Within DFT-r2SCAN, Sr₃ZnTcO₆ (R3̄c, rhombohedral) is found to have a B0 of 117 GPa.